DFT results

DFT (r2SCAN) gives Co at the (21-31) twin boundary in hcp Ru (substituting on the most open Ru site, one solute atom per 0.93 nm²) (remark: this method missed its lab check) a segregation energy from a substitutional site in bulk Ru (negative if bound) of -0.19 eV.